Simulation summary

Calculations on the reaction OH* + aniline → NHPh* + H2O on hydroxylated (0001) surface of hexagonal La2O3 with 10.0 OH groups per nm² (1.20 nm² cell) with r²SCAN+rVV10 (remark: not checked against measurements; the slab has a lower form; the surface has many forms, and lower ones may exist) yield a reaction energy (from the separated reactants to the adsorbed products) of -0.76 eV, a reaction energy (from the separated reactants to the separated products) of 0.62 eV and a desorption energy of the gaseous product of 1.38 eV.

With r²SCAN+rVV10//rev-vdW-DF2, we obtain for cyclo[C(C(C)(CH3))CCC(CH)CHCH]* + O* → cyclo[C(C(C)(CH3))CCC(C)CHCH]* + OH* on Ru(0001) (remark: not checked against measurements) a reaction energy (each species adsorbed separately) of 0.70 eV.

Calculations on the reaction MoHCl3* → MoCl3* + H* on Mo(110) with optB88-vdW//rev-vdW-DF2 (remark: this method puts whole depositions too far uphill) yield a reaction energy (each species adsorbed separately) of 0.51 eV.

With PBE0-D3(BJ) on r²SCAN+rVV10 geometries, we obtain for the reaction Si-O + H2O → Si-OH + H-O of one molecule with one Si-O bond in ordinary-density a-SiO2 constructed with a bond-switching algorithm (lowest found in a search over such bonds) (remark: the same calculation in r2SCAN+rVV10 missed its lab check on reaction energies; the glass is a bond-switching model) a reaction energy (from the free gas and the empty glass, negative if favourable) of -0.88 eV.

Calculations on the reaction Rh(acac)* → Rh* + acac* on Rh(111) (acac: acetylacetonate) with optB88-vdW//rev-vdW-DF2 (remark: this method puts whole depositions too far uphill) yield a reaction energy (each species adsorbed separately) of 0.23 eV.

Calculations on the reaction N-H* + Hf(OtBu)4 → N-Hf(OtBu)3* + tBuOH (Hf(OtBu)4 = tetrakis(tert-butoxo)hafnium) on AlN(0001), with NH2 on three in four of the top Al atoms and NH3 on the rest (1.00 nm² cell) with r²SCAN+rVV10 (remark: not checked against measurements; the polar slab has an unscreened field) yield a reaction energy (from the separated reactants to the adsorbed products) of -0.04 eV, a reaction energy (from the separated reactants to the separated products) of 0.32 eV, a reaction energy (from the separated reactants to the separated products, with the surface annealed) of -1.24 eV and a desorption energy of the gaseous product of 0.35 eV.

With r²SCAN+rVV10, we obtain for the reaction HfCp(NMe2)3 → C11H22HfN3* + H* (by C-H scission; HfCp(NMe2)3 = (cyclopentadienyl)tris(dimethylamido)hafnium) at a full inhibitor layer of pivalic acid (bound by tBuCOOH → C5H9O2* + ½ H2; 3.4 per nm²) on bare Cu(111) slab (1.48 nm² cell) (remark: not checked against measurements; a product has no bond to the surface, and might desorb; the inhibitors move aside, over an unknown barrier) a reaction energy (from the separated reactants to the adsorbed products) of 0.32 eV.

Calculations on the reaction Ni(iPr-dad)* → Ni(CH3CH(CH3)NCHCHNC(CH3)CH3)* + H* on Ni(111) (iPr-dad: 1,4-diisopropyl-1,4-diazabutadiene) with RPBE//rev-vdW-DF2 (remark: this method puts whole depositions too far uphill) yield a reaction energy (each species adsorbed separately) of 0.08 eV.

Calculations on the elementary step SiBr2Cl2* + * → SiBrCl2* + Br* on tetragonal MoSi2(112) with Si termination with r²SCAN+rVV10//rev-vdW-DF2 (remark: not checked against measurements) yield a reaction energy (each species adsorbed separately) of -1.65 eV.

Calculations on H2(a) + Cl(a) → HCl(a) + H(a) on W(110) with RPBE//rev-vdW-DF2 (remark: not checked against measurements) yield a reaction energy (each species adsorbed separately) of 1.17 eV.